At the HSE06 hybrid DFT level, tetragonal Ni4Sr3BaSi4 (space group No. 107) ((100) in-plane biaxial strain of +1.5%) shows an average volume per atom of 25.1 Å³ per atom.
According to DFT-LDA, cubic PdCuHf2 (space group No. 225) has an average volume per atom of 16.4 Å³ per atom.
At the HISS level, tetragonal InZnAu4Ba (space group No. 119) shows an average volume per atom of 21.3 Å³ per atom.
At the PET-OMat-S (machine-learned potential) level, tetragonal Cu2SrP (space group No. 119) shows an average volume per atom of 20.0 Å³ per atom.
According to HSE06 hybrid DFT, 2H-CuYO2 (space group No. 194) (under uniaxial strain of -1.6% in the [0001] direction) has an average volume per atom of 15.2 Å³ per atom.
At the r²SCAN+D3(BJ) level, orthorhombic Al2Mg2O5 (space group No. 46) shows an average volume per atom of 9.5 Å³ per atom.
According to GGA-PBEsol, tetragonal AuCa2Sr (space group No. 99) has an average volume per atom of 33.4 Å³ per atom.
At the GGA-PBEsol level, NaAgCdSnS4 (space group I-4) shows an average volume per atom of 25.0 Å³ per atom.
According to HSE06 hybrid DFT, tetragonal CoLuC (space group No. 131) (remark: doubtful) has an average volume per atom of 14.9 Å³ per atom.
At the GGA-PBEsol level, monoclinic Cd2BaRb2O4 (space group No. 12) shows an average volume per atom of 20.7 Å³ per atom.
At the rSCAN level, orthorhombic AlB2P2As (space group No. 44) (at 5 gigapascals) shows an average volume per atom of 14.4 Å³ per atom.
According to HSE06 hybrid DFT, Rb2CdF2Br2 (space group I4/mmm) has an average volume per atom of 26.4 Å³ per atom.